At the r2SCAN+rVV10 level, SrTiO3 crystallized in a perovskite lattice ((001) film at 0% biaxial strain, space group Cc, pseudocubic axes a ≤ b) (remark: not checked against measurements; its symmetry isn't settled) shows a unit cell parameter a of 3.897 Å, a b of 3.897 Å, a c of 3.899 Å, a V/Z of 59.22 Å³ and an average M–X–M angle between connected octahedra of 173.0 deg.